Computed values

- pristine Ru(0001), surface Ru atom (bonded to 9 Ru, and to Cl and W of the adsorbate; 0.1 Å above the adsorbate-free surface's top heavy atom; one of 2 alike) beside reacted WCl5 (split into Cl3W (on Ru) and 2 × Cl (on Ru)), coverage 0.99 × 10¹⁴ cm⁻²: r²SCAN on r²SCAN+rVV10 geometries (remark: other products may be lower) ground-state QTAIM charge of Ru -0.02 e, Bader atomic charge q(Ru) in the core-hole final state, hole charge counted -0.29 e, range (max − min) of Ru 3d5/2 shifts over like atoms in the initial-state approximation 0.15 eV